Computed values

[r²SCAN] Y2PdAu3Ge4 (P-4m2): N(E_F) including spin-orbit coupling = 0.34 per eV per atom
[r²SCAN] Sr2Au4Zn3Si (P-4m2): calculated E_g^SOC = 0.00 eV
[r²SCAN+rVV10] CaLa2Y3Te6 (C2/m): number of electrons in occupied 5d states per La atom = 2.3, number of electrons in occupied 4f states per La atom = 0.2, occupied La 4f band centre relative to E_F = -1.98 eV, number of electrons in occupied 4d states per Y atom = 2.2, number of electrons in occupied 5s states per Te atom = 1.6, occupied Te 5s band centre relative to E_F = -12.61 eV
[r²SCAN] Ag2SiO3 (P212121): number of electrons in occupied 4d states per Ag atom = 9.8, VBM-referenced center of mass of the occupied Ag 4d partial DOS = -2.39 eV, number of electrons in occupied 3p states per Si atom = 0.9, VBM-referenced center of mass of the occupied Si 3p partial DOS = -5.83 eV, number of electrons in occupied 2p states per O atom = 5.2, VBM-referenced center of mass of the occupied O 2p partial DOS = -4.17 eV